Computed values

We ran r²SCAN+rVV10 on the band of the symmetric C-H stretch of CH3 bonded to Ga (2 modes per cell) at the reacting site after the step Hf-O-H* + GaMe3 → Hf-O-GaMe2* + CH4 (earlier: HfCl4 binds at O-H and loses Cl as HCl, then H2O replaces the grafted group's Cl with OH, releasing HCl (three times)) on Q³ α-cristobalite SiO₂(101) surface (4.9 SiOH nm⁻²) (lateral cell size 1.6 nm²) (remark: such values missed their lab check in r2SCAN+rVV10; the product may have lower forms) and found that its intensity-weighted mean harmonic frequency is 3020 1/cm, its 0→1 transition wavenumber (Morse oscillator estimate) is 2892 1/cm and its ν̃_harm with H replaced by ²H is 2166 1/cm.